the reaction NH2* → NH* + H* on Si-terminated hexagonal MoSi2(10-11)
functional: harmonic transition-state theory on r2SCAN+rVV10//rev-vdW-DF2
remark: the same calculation in rev-vdW-DF2 missed its lab check on barriers
200 °C forward rate constant, log10(k/s⁻¹): -0.7
300 °C forward rate constant, log10(k/s⁻¹): 1.8
400 °C forward rate constant, log10(k/s⁻¹): 3.5
log10 of the reverse rate constant in s⁻¹ at 300 °C, per site at unit coverages: 2.5

dissociation of adsorbed NHNH into 2 adsorbed NH on Rh(211)
functional: harmonic transition-state theory on optB88-vdW//rev-vdW-DF2
remark: the same calculation in rev-vdW-DF2 missed its lab check on barriers
200 °C forward rate constant, log10(k/s⁻¹): 6.0
300 °C forward rate constant, log10(k/s⁻¹): 7.3
400 °C forward rate constant, log10(k/s⁻¹): 8.2
log10 of the reverse rate constant in s⁻¹ at 300 °C, per site at unit coverages: -3.2
base-10 logarithm of the reactive sticking coefficient at 300 °C: 0.0

dissociation of adsorbed SiFN(CH$_3$)$_2$ into SiN(CH$_3$)$_2$* and F* on Si-terminated TaSi$_2$(10$\bar{1}$2)
functional: harmonic transition-state theory on r2SCAN+rVV10//rev-vdW-DF2
remark: the same calculation in rev-vdW-DF2 missed its lab check on barriers
200 °C forward rate constant, log10(k/s⁻¹): 2.5
300 °C forward rate constant, log10(k/s⁻¹): 4.5
400 °C forward rate constant, log10(k/s⁻¹): 5.9
log10 of the reverse rate constant in s⁻¹ at 300 °C, per site at unit coverages: 5.2

the reaction HN(CH3)2* → N(CH3)2* + H* on Si-terminated tetragonal WSi2(112)
functional: harmonic transition-state theory on r2SCAN+rVV10//rev-vdW-DF2
remark: the same calculation in rev-vdW-DF2 missed its lab check on barriers
200 °C forward rate constant, log10(k/s⁻¹): 3.5
300 °C forward rate constant, log10(k/s⁻¹): 5.2
400 °C forward rate constant, log10(k/s⁻¹): 6.3
log10 of the reverse rate constant in s⁻¹ at 300 °C, per site at unit coverages: -0.8
base-10 logarithm of the reactive sticking coefficient at 300 °C: 0.0

the reaction Ta(CH3)* → Ta* + CH3* on Al-terminated Al3Ta(110)
functional: harmonic transition-state theory on optB88-vdW//rev-vdW-DF2
remark: the same calculation in rev-vdW-DF2 missed its lab check on barriers
200 °C forward rate constant, log10(k/s⁻¹): 2.8
300 °C forward rate constant, log10(k/s⁻¹): 4.4
400 °C forward rate constant, log10(k/s⁻¹): 5.6
log10 of the reverse rate constant in s⁻¹ at 300 °C, per site at unit coverages: 8.0

the reaction SiH2Cl* → SiH2* + Cl* on Si-terminated NiSi2(111)
functional: harmonic transition-state theory on rev-vdW-DF2
remark: this method missed its lab check on barriers
200 °C forward rate constant, log10(k/s⁻¹): 5.5
300 °C forward rate constant, log10(k/s⁻¹): 6.6
400 °C forward rate constant, log10(k/s⁻¹): 7.4
log10 of the reverse rate constant in s⁻¹ at 300 °C, per site at unit coverages: 5.8

reaction Mo(N(CH3)2)(NH2)* → Mo(HN(CH3)2)(NH)* on Mo/N-terminated β-Mo2N(001)
functional: harmonic transition-state theory on optB88-vdW//rev-vdW-DF2
remark: the same calculation in rev-vdW-DF2 missed its lab check on barriers
200 °C forward rate constant, log10(k/s⁻¹): -7.2
300 °C forward rate constant, log10(k/s⁻¹): -3.5
400 °C forward rate constant, log10(k/s⁻¹): -0.8
base-10 logarithm of the reverse reaction rate constant in s⁻¹ at 300 °C: 3.9

the reaction cyclo[CCHCHCHCHCH]* + O* → cyclo[CCCHCHCHCH]* + OH* on Ir(111)
functional: harmonic transition-state theory on rev-vdW-DF2
remark: this method missed its lab check on barriers
log10 of the forward rate constant in site⁻¹ s⁻¹ at 200 °C and unit coverages: -2.8
log10 of the forward rate constant in site⁻¹ s⁻¹ at 300 °C and unit coverages: 0.1
log10 of the forward rate constant in site⁻¹ s⁻¹ at 400 °C and unit coverages: 2.1
log10 of the reverse rate constant in s⁻¹ at 300 °C, per site at unit coverages: 3.1

reaction cyclo[C(CH2CH3)CH(O)CHCHCHCH]* → PhEt* + O* on Ru(10-11), PhEt: ethylbenzene
functional: harmonic transition-state theory on RPBE//rev-vdW-DF2
200 °C forward rate constant, log10(k/s⁻¹): 9.7
300 °C forward rate constant, log10(k/s⁻¹): 10.3
400 °C forward rate constant, log10(k/s⁻¹): 10.8
log10 of the reverse rate constant in s⁻¹ at 300 °C, per site at unit coverages: -1.0

*CH$_3$C(O)O → *CH$_3$CO + *O over Cu(111)
functional: harmonic transition-state theory on rev-vdW-DF2
remark: this method missed its lab check on barriers
200 °C forward rate constant, log10(k/s⁻¹): -6.6
300 °C forward rate constant, log10(k/s⁻¹): -3.3
400 °C forward rate constant, log10(k/s⁻¹): -1.0
log10 of the reverse rate constant in s⁻¹ at 300 °C, per site at unit coverages: 10.3

dissociation of adsorbed SiH$_2$SiH$_2$ into 2 adsorbed SiH$_2$ on Ru/Si-terminated CsCl-type RuSi(110)
functional: harmonic transition-state theory on RPBE//rev-vdW-DF2
remark: a bond is so stretched that an adsorbate may be little more than its pieces
200 °C forward rate constant, log10(k/s⁻¹): 3.8
300 °C forward rate constant, log10(k/s⁻¹): 5.3
400 °C forward rate constant, log10(k/s⁻¹): 6.3

the reaction SiH3SiH2* → SiH3* + SiH2* on Mo(110)
functional: harmonic transition-state theory on RPBE//rev-vdW-DF2
remark: the saddle is mainly another motion than the bond's breaking; further bonds break past the saddle
200 °C forward rate constant, log10(k/s⁻¹): 7.5
300 °C forward rate constant, log10(k/s⁻¹): 8.3
400 °C forward rate constant, log10(k/s⁻¹): 8.9
log10 of the reverse rate constant in s⁻¹ at 300 °C, per site at unit coverages: -4.3

Ir(CH$_2$CHCH$_2$)(CO)$_3$* dissociation into Ir(CH$_2$CHCH$_2$)(CO)$_2$* and CO* on the Al/Ir-terminated IrAl(110) surface
functional: harmonic transition-state theory on optB88-vdW//rev-vdW-DF2
remark: the same calculation in rev-vdW-DF2 missed its lab check on barriers
200 °C forward rate constant, log10(k/s⁻¹): 7.5
300 °C forward rate constant, log10(k/s⁻¹): 8.4
400 °C forward rate constant, log10(k/s⁻¹): 9.1
log10 of the reverse rate constant in s⁻¹ at 300 °C, per site at unit coverages: 0.4
base-10 logarithm of the reactive sticking coefficient at 300 °C: 0.0

the reaction ring-C6* → chain-C6* on Si-terminated IrSi(011) (axes b < a < c), chain-C6: a chain of bare carbon atoms, ring-C6: a ring of bare carbon atoms
functional: harmonic transition-state theory on optB88-vdW//rev-vdW-DF2
remark: the same calculation in rev-vdW-DF2 missed its lab check on barriers
200 °C forward rate constant, log10(k/s⁻¹): 5.3
300 °C forward rate constant, log10(k/s⁻¹): 6.8
400 °C forward rate constant, log10(k/s⁻¹): 7.8
base-10 logarithm of the reverse reaction rate constant in s⁻¹ at 300 °C: 1.7

decomposition of chemisorbed or physisorbed CH$_3$CCHCCH$_2$ to surface-bound CH$_2$CCHCCH$_2$ and H on Al/Sc-terminated Al$_3$Sc(111)
functional: harmonic transition-state theory on r2SCAN+rVV10//rev-vdW-DF2
remark: the same calculation in rev-vdW-DF2 missed its lab check on barriers
200 °C forward rate constant, log10(k/s⁻¹): 4.8
300 °C forward rate constant, log10(k/s⁻¹): 6.2
400 °C forward rate constant, log10(k/s⁻¹): 7.2
log10 of the reverse rate constant in s⁻¹ at 300 °C, per site at unit coverages: 7.3

reaction C6H6* → cyclo[CCHCHCHCHCH]* + H* on Si-terminated C54-TiSi2(111) precovered with 18.4 Si per nm², supercell area of 1.36 nm²
functional: harmonic transition-state theory on rev-vdW-DF2
remark: this method missed its lab check on clean surfaces' barriers; the surface itself rearranges; the layer rearranges into a lower form than its reference; an adsorbed state may be short-lived; the layer is metastable; only an estimate, as no saddle converged
200 °C forward rate constant, log10(k/s⁻¹): 8.2
300 °C forward rate constant, log10(k/s⁻¹): 9.3
400 °C forward rate constant, log10(k/s⁻¹): 10.1
log10 of the reverse rate constant in s⁻¹ at 300 °C, per site at unit coverages: -3.2

dissociation of adsorbed SiI$_3$CH$_2$CHCH$_2$ into adsorbed SiI$_2$CH$_2$CHCH$_2$ and an adsorbed I atom on Ni-terminated δ-Ni$_2$Si(100) (axes b < a < c)
functional: harmonic transition-state theory on r2SCAN+rVV10//rev-vdW-DF2
remark: the same calculation in rev-vdW-DF2 missed its lab check on barriers
200 °C forward rate constant, log10(k/s⁻¹): 8.1
300 °C forward rate constant, log10(k/s⁻¹): 8.9
400 °C forward rate constant, log10(k/s⁻¹): 9.4
log10 of the reverse rate constant in s⁻¹ at 300 °C, per site at unit coverages: -13.5
base-10 logarithm of the reactive sticking coefficient at 300 °C: 0.0

CH$_3$NH$_2$ dissociation into CH$_3$ and NH$_2$ on the Si-terminated (011) surface of MnP-type RhSi (lattice axes b < a < c)
functional: harmonic transition-state theory on rev-vdW-DF2
remark: this method missed its lab check on barriers
200 °C forward rate constant, log10(k/s⁻¹): -4.6
300 °C forward rate constant, log10(k/s⁻¹): -1.5
400 °C forward rate constant, log10(k/s⁻¹): 0.7
log10 of the reverse rate constant in s⁻¹ at 300 °C, per site at unit coverages: -9.4
base-10 logarithm of the reactive sticking coefficient at 300 °C: -6.2

dissociation of adsorbed CH$_2$C(CH)C(CH$_2$)CH$_2$ into CH$_2$C(C)C(CH$_2$)CH$_2$* and H* on Al-terminated RuAl(100)
functional: harmonic transition-state theory on rev-vdW-DF2
remark: this method missed its lab check on barriers
200 °C forward rate constant, log10(k/s⁻¹): 0.3
300 °C forward rate constant, log10(k/s⁻¹): 2.6
400 °C forward rate constant, log10(k/s⁻¹): 4.2
log10 of the reverse rate constant in s⁻¹ at 300 °C, per site at unit coverages: 6.9

the reaction CH2CNHCH* → CH2CNHC* + H* on Co(0001)
functional: harmonic transition-state theory on r2SCAN+rVV10//rev-vdW-DF2
remark: the same calculation in rev-vdW-DF2 missed its lab check on barriers
200 °C forward rate constant, log10(k/s⁻¹): 5.6
300 °C forward rate constant, log10(k/s⁻¹): 6.9
400 °C forward rate constant, log10(k/s⁻¹): 7.8
log10 of the reverse rate constant in s⁻¹ at 300 °C, per site at unit coverages: 7.9

the reaction SiHCl* → SiH* + Cl* on Si-terminated PtSi(011) (axes b < a < c)
functional: harmonic transition-state theory on r2SCAN+rVV10//rev-vdW-DF2
remark: the same calculation in rev-vdW-DF2 missed its lab check on barriers
200 °C forward rate constant, log10(k/s⁻¹): 8.0
300 °C forward rate constant, log10(k/s⁻¹): 8.8
400 °C forward rate constant, log10(k/s⁻¹): 9.3
log10 of the reverse rate constant in s⁻¹ at 300 °C, per site at unit coverages: 4.2

splitting of surface-bound Rh(CH3CH(CH2)CH3)Cl2 into RhCl2 and CH3CH(CH2)CH3 adsorbates on the aluminum/rhodium-terminated (110) face of RhAl
functional: harmonic transition-state theory on optB88-vdW//rev-vdW-DF2
remark: the same calculation in rev-vdW-DF2 missed its lab check on barriers
200 °C forward rate constant, log10(k/s⁻¹): 4.9
300 °C forward rate constant, log10(k/s⁻¹): 6.3
400 °C forward rate constant, log10(k/s⁻¹): 7.3
log10 of the reverse rate constant in s⁻¹ at 300 °C, per site at unit coverages: 4.5

reaction TaBr* → Ta* + Br* on N-terminated ε-TaN(10-11)
functional: harmonic transition-state theory on RPBE//rev-vdW-DF2
200 °C forward rate constant, log10(k/s⁻¹): 4.3
300 °C forward rate constant, log10(k/s⁻¹): 5.7
400 °C forward rate constant, log10(k/s⁻¹): 6.7
log10 of the reverse rate constant in s⁻¹ at 300 °C, per site at unit coverages: 11.8

decomposition of chemisorbed or physisorbed TiHCl to surface-bound TiCl and H on N/Ti-terminated TiN(100)
functional: harmonic transition-state theory on optB88-vdW//rev-vdW-DF2
remark: the same calculation in rev-vdW-DF2 missed its lab check on barriers; the saddle has no imaginary mode on a rigid slab
200 °C forward rate constant, log10(k/s⁻¹): -3.4
300 °C forward rate constant, log10(k/s⁻¹): -0.6
400 °C forward rate constant, log10(k/s⁻¹): 1.4
log10 of the reverse rate constant in s⁻¹ at 300 °C, per site at unit coverages: 10.4